Computed values

* ordered HgSe0.25Te0.75 (space group P3m1, trigonal): DFT (r2SCAN) formation energy from the elements -0.20 eV per atom